* amorphous In-Ga-O with In:Ga = 1:1, O atom (bonded to 3 In at 2.06 to 2.12 Å), defect-free, quenched sample 5: LAK on r2SCAN geometries (remark: such values missed their lab check; a learned potential made the glass) C_Q(¹⁷O) 5.18 MHz
* amorphous In-Zn oxide (In:Zn = 5:1), O atom (bonded to 3 In and 1 Zn at 2.04 to 2.19 Å), defect-free, quenched sample 4: LAK on r2SCAN geometries (remark: such values missed their lab check; a learned potential made the glass) C_Q(¹⁷O) 1.91 MHz